First-principles data

Compound	Space group	Case	Method	Density of states within about 0.4 eV of the Fermi level [states/eV per atom]
HfZr4N5	R-3m	Sn substituting for Zr (site 1 of 2), 25% Sn	LDA	0.211
Ru3Pt	Pm-3m	neutral Pt-on-Ru antisite, 32-atom cell	PBEsol	1.030
Sr2GaAl2Ge	Pmm2	-	PBE+D3(BJ)	0.358
TiV7Al4C4	Pm	Nb substituting for V (site 7 of 7), 14.3% Nb	PBEsol	0.517